At the RPBE//r²SCAN+rVV10 level, the removal of one surface atom as WF6(g) on clean W(110) surface after uptake of 21.2 F atoms/nm² (surface area of 0.85 nm² per cell) (remark: not checked against measurements; a rebuilt layer, which a real surface needn't reach; an upper bound) shows a ΔE_removal at the most favorable site found, with any ligands drawn from the surface of -0.55 eV.
At the RPBE//r²SCAN+rVV10 level, the removal of one surface atom as MoF3(g) on Mo(110) with 10.7 F atoms per nm² coadsorbed with a pre-existing (2×1) half monolayer of O in three-fold hollow sites (surface area of 1.12 nm² per cell) (remark: not checked against measurements; a rebuilt layer, which a real surface needn't reach; an upper bound) shows a ΔE_removal at the most favorable site found, with any ligands drawn from the surface of 1.20 eV.